Computed values

MgBe2SeS2 (Cc), uniaxial strain ∥ [001]: -2.4% by hybrid DFT (HSE06) -> lowest optical phonon frequency at Γ (imaginary shown as negative) 92.90 cm-1
Sr5S4Te (I4/m) by PET-MAD-S 1.6 (machine-learned potential) -> atomic volume 29.5 Å^3/atom
CaHfSb2 (R3m) by hybrid DFT (HSE06) -> theoretical band gap 0.00 eV
CaOCl (C2/m) by DFT-PBEsol (remark: without LO-TO splitting) -> ω_max(Γ) 836 cm-1
NaGeP (P63mc) by PBEsol on HSE06 bands + SOC -> directionally averaged electron mobility at 300 K 225.5 cm²/(V s), μe in the basal plane at 300 K 275.5 cm²/(V s), c-axis component of the electron mobility tensor at 300 K 125.5 cm²/(V s), p-type carrier mobility at 300 K (orientational average) 36.60 cm²/(V s), hole mobility in the ab plane at 300 K 5.499 cm²/(V s), μh along c at 300 K 98.80 cm²/(V s)
YSc2In3 (P4/mmm) by DFT (r2SCAN) -> ρ 6.114 g/cm3, avg. NN distance rNN 3.108 Å, a-axis lattice constant 3.621 Å, cell length c 10.84 Å, mean Y-site bond distance (CN = 14) 3.419 Å
Y2Se3 (C2/m), +3% biaxial strain in the (001) plane, other dimensions held by DFT-PBEsol (remark: without LO-TO splitting) -> ω_max(Γ) 211 cm-1
CaZn3In (I4mm) by SevenNet-l3i5 (machine-learned potential) -> elastic stiffness coefficient c11 49.93 GPa, elastic stiffness coefficient c12 38.30 GPa, elastic stiffness coefficient c13 44.39 GPa, elastic stiffness coefficient c33 69.54 GPa, elastic stiffness coefficient c44 -1.64 GPa
Cd3Be2S4Te (R3m) by PET-OMat-S+D3(BJ) (machine-learned potential) (remark: without LO-TO splitting) -> ω_max(Γ) 616 cm-1
InGe2 (C2/m) by HISS (remark: doubtful) -> lowest optical phonon frequency at Γ (imaginary shown as negative) 47.61 cm-1
Na2PtO2 (P-3m1), keeping the Na2NiO2 lattice by DFT-PBEsol -> avg. NN distance rNN 2.197 Å, mean Pt-site bond distance (CN = 6) 2.116 Å
Sc2Mn2RuSn (C2/m) by DFT-PBEsol -> total magnetic moment per atom 0.67 Bohr magnetons per atom